Formula; Symmetry; Case; experiment; Functional; Remark; Result
Br2O6Sb4Sr; I4/mmm; -; -; HSE06+D3; -; "a-axis lattice constant 3.780 angstrom; lattice parameter c 32.62 angstrom; density ρ 5.917 g/cm^3; average nearest-neighbor distance 2.321 angstrom; minimum distance from Br to its nearest neighbors 3.086 angstrom; d_max from Br to its first coordination shell 4.179 angstrom"
CdCoF5; Immm; spins alternating (110) planes; -; N12; -; magnetization M 0.00 μ_B/atom
PbTaW2; Ama2; -; -; DFT-HSE06; -; calculated energy band gap 0.00 eV
CdAl2O4; Imma; -; -; DFT-r2SCAN; -; atomic volume 10.6 Å3/atom
Fe3MnNi12; P4/mmm; -; -; PET-OMat-S (machine-learned potential); -; atomic volume 11.1 Å3/atom
HfPtCuIn; F-43m; -; -; DFT-r2SCAN; -; atomic volume 16.9 Å3/atom
ordered Mg0.5Cd0.25Zn0.25Te; I-42m; -; -; DFT-r2SCAN; -; "hole effective mass mh* harmonically averaged over directions 0.346 m0; ΔE relative to the P-4m2 configuration -3.409 meV per atom"
Ag2AlZn5; I4/mmm; started as I4mm; -; DFT-r2SCAN; -; heat of formation 0.03 eV per atom
Bi2CuSn; I-42d; -; -; DFT-HSE06; -; calculated energy band gap 0.00 eV
BaSrCu2Se2F2; P4mm; -; -; DFT-PBEsol; -; heat of formation -2.06 eV per atom
AgAl3Mg4; P4/mmm; -; -; PET-MAD-S 1.6 (machine-learned potential); -; compression modulus 57 GPa
Pt3Ni; P4/mmm; -; -; vdW-DF-C09; -; magnetization M 0.30 μ_B/atom
ordered MgMnS1.5Se0.5; Cm; +3% uniaxial strain along [001], other dimensions held; -; DFT-HSE06; -; "average nearest-neighbor distance 2.481 angstrom; minimum distance from Mn to its nearest neighbors 2.467 angstrom; d_max from Mn to its first coordination shell 2.553 angstrom"
CZnZr2; P63/mmc; -; -; DFT-PBEsol; -; heat of formation -0.55 eV per atom
hcp Mg; P63/mmc; +2% biaxial strain in the (0001) plane; unstrained Mg (hex, P63/mmc): band gap 0 eV (a metal, no gap); DFT-r2SCAN; -; calculated energy band gap 0.00 eV
Fe3B; Pnma; -; -; DFT-HSE06; -; "electronic DOS in a window of about ±0.4 eV centered on the Fermi energy 0.309 states/eV per atom; degree of spin polarisation around EF -28.02 %; largest atomic spin magnetic moment 3.040 Bohr magnetons"
ordered ScTa0.5Nb0.5N2O; Pm; -; -; DFT-r2SCAN; doubtful; effective mass of electrons 1.44 m0
In4Ga2P5As; P3m1; +1.5% uniaxial strain along [1-100]; -; r2SCANh; -; calculated lowest direct bandgap 0.932 eV
Sn; Cmcm; +3% biaxial strain in the (001) plane; -; DFT-r2SCAN; -; "strain-induced change in total energy 17.40 meV per atom; average in-plane stress (tensile positive) 2.300 GPa; electronic DOS in a window of about ±0.4 eV centered on the Fermi energy 0.100 states/eV per atom"
Au6MgTa; P4/mmm; -2.4% biaxial strain in the (100) plane; -; DFT-PBEsol; -; "electronic DOS in a window of about ±0.2 eV centered on the Fermi energy 0.664 states/eV per atom; strain-induced change in total energy 3.486 meV per atom; average in-plane stress (tensile positive) -1.680 GPa"
CrRh3; Pmmn; -; -; PET-OMat-S (machine-learned potential); -; heat of formation -0.11 eV per atom
AgAlGaPd5; I4mm; -; -; PET-OMat-S (machine-learned potential); -; "G_Hill 44.53 GPa; Young's modulus E in the Hill approximation 120.6 GPa; elastic stiffness constant C11 196.6 GPa; elastic stiffness constant C12 93.74 GPa; elastic stiffness constant C13 124.7 GPa; elastic stiffness constant C33 164.0 GPa"
ordered MgSe0.125Te0.875; Fmm2; -; -; MACE-MPA-0 (machine-learned potential); -; atomic volume 33.2 Å3/atom
La2NiO6Zn; R-3; -; -; DFT (LDA); doubtful: it includes the strain energy of another functional's geometry; heat of formation -2.56 eV per atom
C3H6N8; P-1; at 3 GPa; -; r2SCAN+D3(BJ); -; "a-axis lattice constant 5.942 angstrom; unit cell dimension b 6.787 angstrom; lattice parameter c 7.737 angstrom; density ρ 1.997 g/cm^3; average nearest-neighbor distance 1.165 angstrom; minimum distance from C to its nearest neighbors 1.304 angstrom"
ordered In0.875Ga0.125P0.25As0.75; Pmm2; -1% biaxial strain in the (001) plane; -; GAM; -; atomic volume 28.6 Å3/atom
CoHfInTi; P4mm; -2% uniaxial strain along [110]; -; DFT-PBEsol; -; calculated energy band gap 0.00 eV
K2O9Ti4; C2/m; +2.4% uniaxial strain along [010]; -; DFT-r2SCAN; -; "hole effective mass mh* harmonically averaged over directions 4.614 m0; strain-induced change in total energy 4.228 meV per atom; longitudinal stress in uniaxial tension (+) or compression (−) 4.231 GPa"
MnPd4Cu3Ni; Fmm2; -; -; DFT-PBEsol; -; atomic volume 12.9 Å3/atom
PdPt7; Fm-3m; -; -; EAM (force field); -; compression modulus 285 GPa
AsCuN2; I-42d; -; -; vdW-DF2; without LO-TO splitting; highest Γ-point phonon frequency 558 cm-1
Ti3NbSi2; Cmmm; -; -; DFT-PBEsol; -; atomic volume 15.3 Å3/atom